According to r²SCAN on r²SCAN+rVV10 geometries, a Ru atom (in HO4Ru; bonded to 4 O) of reacted RuO4 (turned into HO4Ru (with H from the slab, on Ru)) on Ru(0001) surface with a monolayer of hydrogen adsorbed at fcc hollow sites (surface coverage 0.99 nm⁻²) (remark: other products may be lower) has a Bader charge of Ru (ground state) of 1.88 e, a Bader charge of Ru (with the core hole, counting its charge) of 1.41 e and an adsorbate's gain of Bader electrons with the core hole (which overstates the charge transfer) of 1.10.